At the r2SCAN+rVV10 level, originally bare GaN(10-10) in which 2.0 N per nm² were replaced by 3 Br apiece (A = 0.99 nm² per surface cell) (remark: from a provisional projection) shows an ICOHP(Br-Ga), mean for added Br bonded to 2 Ga of -4.08 eV and a mean Br-Ga bond order (ICOBI) for added Br bonded to 2 Ga of 0.58.